Formula	Space group	Functional	Remark	Result
FeCoNi2B4	No. 6	SevenNet-l3i5 (machine-learned potential)	-	volume per atom 8.0 Å^3/atom
CsCl-type RuSi	Pm-3m	revPBE	-	GH 99.31 GPa; modulus of elasticity (Hill average) 261.0 GPa; C11 460.7 GPa; C12 120.7 GPa; ν_VRH 0.314; speed of sound (longitudinal, polycrystalline) 6.623 km s⁻¹
Sn2ZnO3	No. 129	r2SCAN+D3(BJ)	-	formation energy from the elements -1.35 eV per atom
InFeSe2	I4/mcm	PBEsol	doubtful	density of states N(E) averaged over approximately EF ± 0.2 eV 0.921 states/eV per atom